DFT results

ordered Mg₀.₅Cd₀.₅Se (space group I-42d), (110) surface, t_film = 4.2 Å by PBE+D3(BJ) => ionization potential 6.11 eV
ScInAlN₃ (space group P3m1) by LDA => calculated widest gap near the Fermi level 1.582 eV, calculated gap between filled and empty levels 1.582 eV
Al2PAs (space group R3m), (11-20) surface, 11.8 Å film by RPBE (remark: doubtful: it includes the strain energy of another functional's geometry) => surface energy 0.67 J/m²
Sc2GaAlN4 (space group Pm) by PBE => mean distance from Sc to its 4 nearest neighbours 2.104 Å
RbLi₂H₃ (space group P-3m1), substitutional Cd on the Li site (Cd(Li)), sublattice concentration 1/8 by PET-OMat-S+D3(BJ) (machine-learned potential) => substitution energy 1.89 eV
MoRu2Ir2Al4 (space group P3m1), neutral Ru-on-Ir antisite (next to 7 Al and 1 Ru), 36-atom cell by r2SCAN => density of states within about 0.4 eV of the Fermi level 0.700 states/eV per atom
Cs₂SiSe₃ (space group C2/m) by PBEsol => energy of formation -1.01 eV per atom
SrF₂, thin (111)-oriented layer, around 10 angstroms thick, outermost fluorine swapped out for hydrogen by HSE06 => calculated band gap 5.39 eV